First-principles data

PBE0-D3(BJ)//ωB97X-D3(BJ) gives Ru(CH2CHCHCH2)(CO)2 + N2O → RuO(CH2CHCHCH2)(CO)2 + N2 (O transfer, gas phase) (remark: the same calculation in ωB97M-V missed its lab check on activation energies; a far lower saddle may exist) a H(TS) − H(separated reactants) at 298 K on the singlet (S = 0) surface of 130.4 kJ mol⁻¹.
r2SCAN-D4//ωB97X-D3(BJ) predicts that the gas-phase protolysis Ru(Me-amd)2(CO)2 + N2H4 → Ru(Me-amd)(NH2NH)(CO)2 + HMe-amd (HMe-amd: N,N'-dimethylacetamidine, Me-amd: N,N'-dimethylacetamidinate) (remark: the same calculation in ωB97M-V missed its lab check on activation energies; the saddle lies below the separated products) has a H(TS) − H(separated reactants) at 298 K on the singlet (S = 0) surface of -37.6 kJ mol⁻¹.
ωB97M-V//ωB97X-D3(BJ) gives the gas-phase ligand exchange (hfac)Rh(CO)2 + HCOOH → Rh(HCOO)(CO)2 + hfacH (Hhfac: hexafluoroacetylacetone (enol), hfac: hexafluoroacetylacetonate) (remark: this method missed its lab check on activation energies; the saddle lies below the separated products; part of the path wasn't followed, so the barrier may be higher) a H(TS) − H(separated reactants) at 298 K on the singlet (S = 0) surface of 16.5 kJ mol⁻¹.
ωB97M-V//ωB97X-D3(BJ) predicts that the gas-phase oxidative addition Rh(hfac)(CO)2 + Si2H6 → Rh(SiH3)2(hfac)(CO)2 (hfac: hexafluoroacetylacetonate) (remark: this method missed its lab check on activation energies) has a H(TS) − H(separated reactants) at 298 K on the singlet (S = 0) surface of 65.9 kJ mol⁻¹.
CCSD(T)//ωB97X-D3(BJ) gives the protonolysis reaction WO(CH3O)Cl3(g) + CH3OH(g) → WO(CH3O)2Cl2(g) + HCl(g) (remark: the same calculation in ωB97M-V missed its lab check on activation energies; its basis overbinds saddles with such heavy atoms, so the barrier is probably too low) a H(TS) − H(separated reactants) at 298 K on the singlet (S = 0) surface of -14.4 kJ mol⁻¹.
PBE0-D3(BJ)//ωB97X-D3(BJ) predicts that the SiH(CH2)(CH3)2 + HCl abstraction channel of the gas-phase Cl + SiH(CH3)3 reaction (remark: the same calculation in ωB97M-V missed its lab check on activation energies; the saddle lies below the separated products) has an activation enthalpy ΔH‡ at 298 K for the doublet pathway from isolated reactants of -33.9 kJ mol⁻¹.
ωB97M-V//ωB97X-D3(BJ) gives the gas-phase protolysis Nb(CH3O)2Cl3 + CH3OH → Nb(CH3O)3Cl2 + HCl (remark: this method missed its lab check on activation energies) a H(TS) − H(separated reactants) at 298 K on the singlet (S = 0) surface of -7.1 kJ mol⁻¹.
PBE0-D3(BJ)//ωB97X-D3(BJ) predicts that the vapor-phase oxidative addition (OA) step RhCl3 + CH3CH2I → Rh(C2H5)Cl3I (remark: the same calculation in ωB97M-V missed its lab check on activation energies; a ground state's spin is unsure; backside and radical paths weren't searched) has a H(TS) − H(separated reactants) at 298 K on the singlet (S = 0) surface of 10.1 kJ mol⁻¹.
r2SCAN-D4//ωB97X-D3(BJ) gives the protonolysis reaction SiF4(g) + CH3CH(CH3)OH(g) → SiF3OCH(CH3)2(g) + HF(g) (remark: the same calculation in ωB97M-V missed its lab check on activation energies) a H(TS) − H(separated reactants) at 298 K on the singlet (S = 0) surface of 57.8 kJ mol⁻¹.
PW6B95-D3(BJ)//ωB97X-D3(BJ) gives the protonolysis reaction Sn(CH3)3I(g) + HI(g) → Sn(CH3)2I2(g) + CH4(g) (remark: the same calculation in ωB97M-V missed its lab check on activation energies) a H(TS) − H(separated reactants) at 298 K on the singlet (S = 0) surface of 75.7 kJ mol⁻¹.
ωB97M-V//ωB97X-D3(BJ) predicts that the gas-phase oxygen transfer Ru(CH3)Cp(CO) + N2O → RuO(CH3)Cp(CO) + N2 (remark: this method missed its lab check on activation energies; spin-contaminated; a far lower saddle may exist) has a H(TS) − H(separated reactants) at 298 K on the singlet (S = 0) surface of 59.6 kJ mol⁻¹.
PBE0-D3(BJ)//ωB97X-D3(BJ) gives the Pt(CH2)(CH3)(CO)2 + HCl abstraction channel of the gas-phase Cl + Pt(CH3)2(CO)2 reaction (remark: the same calculation in ωB97M-V missed its lab check on activation energies; the saddle lies below the separated products) an activation enthalpy ΔH‡ at 298 K for the doublet pathway from isolated reactants of -47.9 kJ mol⁻¹.
PBE0-D3(BJ)//ωB97X-D3(BJ) predicts that the gas-phase abstraction SiH(N(CH3)2)3 + H → SiH(N(CH2)(CH3))(N(CH3)2)2 + H2 (remark: the same calculation in ωB97M-V missed its lab check on activation energies) has an activation enthalpy ΔH‡ at 298 K for the doublet pathway from isolated reactants of -4.3 kJ mol⁻¹.
ωB97M-V//ωB97X-D3(BJ) gives the gas-phase ligand exchange MoBr4 + SiH(CH3)3 → MoHBr3 + SiBr(CH3)3 (remark: not checked against measurements) a ΔH‡(298 K) relative to separated reactants on the triplet surface of 62.9 kJ mol⁻¹.
r2SCAN-D4//ωB97X-D3(BJ) gives the protonolysis reaction GeCl4(g) + CH3CH(CH3)OH(g) → GeCl3OCH(CH3)2(g) + HCl(g) (remark: the same calculation in ωB97M-V missed its lab check on activation energies) a H(TS) − H(separated reactants) at 298 K on the singlet (S = 0) surface of 46.0 kJ mol⁻¹.
PW6B95-D3(BJ)//ωB97X-D3(BJ) gives the gas-phase addition MoOCl3 + N2H4 → Mo(NH2NH)(OH)Cl3 (remark: not checked against measurements) an activation enthalpy ΔH‡ at 298 K for the doublet pathway from isolated reactants of 38.0 kJ mol⁻¹.
PW6B95-D3(BJ)//ωB97X-D3(BJ) predicts that the gas-phase silylation MoO2(acac)2 + SiHCl3 → MoO2(SiCl3)(acac) + Hacac (Hacac: acetylacetone (enol), acac: acetylacetonate) (remark: not checked against measurements; a far lower saddle may exist) has a H(TS) − H(separated reactants) at 298 K on the singlet (S = 0) surface of 190.0 kJ mol⁻¹.
r2SCAN-D4//ωB97X-D3(BJ) gives the gas-phase reaction HfCp2Cl2 + cyclo[OSiH2OSiH2] → Hf(OSiH2OSiH2(cyclo[CHCHCHCHCH]))CpCl2 (second reactant: a molecular model of a siloxane ring of two Si; surface modeled: silica) (remark: not checked against measurements) a H(TS) − H(separated reactants) at 298 K on the singlet (S = 0) surface of 47.7 kJ mol⁻¹.
ωB97M-V//ωB97X-D3(BJ) predicts that the vapor-phase oxidative addition (OA) step RhH(CO)3 + N2H4 → RhH(NH2)2(CO)3 (remark: this method missed its lab check on activation energies; spin-contaminated) has a H(TS) − H(separated reactants) at 298 K on the singlet (S = 0) surface of 222.5 kJ mol⁻¹.
r2SCAN-D4//ωB97X-D3(BJ) gives the vapor-phase conversion of Al(CH3)2Cl and NH2 into Al(CH2)(CH3)Cl and NH3 by an abstraction mechanism (remark: the same calculation in ωB97M-V missed its lab check on activation energies; the saddle lies below the separated products) an activation enthalpy ΔH‡ at 298 K for the doublet pathway from isolated reactants of -59.4 kJ mol⁻¹.
ωB97M-V//ωB97X-D3(BJ) predicts that the gas-phase insertion SiBr4 + SiHCl → SiHBrClSiBr3 (remark: this method missed its lab check on activation energies) has a H(TS) − H(separated reactants) at 298 K on the singlet (S = 0) surface of 9.0 kJ mol⁻¹.
ωB97M-V//ωB97X-D3(BJ) predicts that the reaction W(CH3)6(g) + SiH4(g) → W(SiH3)(CH3)5(g) + CH4(g) (remark: not checked against measurements) has a H(TS) − H(separated reactants) at 298 K on the singlet (S = 0) surface of 50.6 kJ mol⁻¹.
PBE0-D3(BJ)//ωB97X-D3(BJ) gives the vapor-phase oxidative addition (OA) step Ir(CH2CHCH2)(CO)2 + HI → IrH(CH2CHCH2)I(CO)2 (remark: the same calculation in ωB97M-V missed its lab check on activation energies) a H(TS) − H(separated reactants) at 298 K on the singlet (S = 0) surface of -30.0 kJ mol⁻¹.
PBE0-D3(BJ)//ωB97X-D3(BJ) gives the gas-phase protolysis W(NH2)Cl5 + NH3 → W(NH2)2Cl4 + HCl (remark: the same calculation in ωB97M-V missed its lab check on activation energies) a H(TS) − H(separated reactants) at 298 K on the singlet (S = 0) surface of 24.8 kJ mol⁻¹.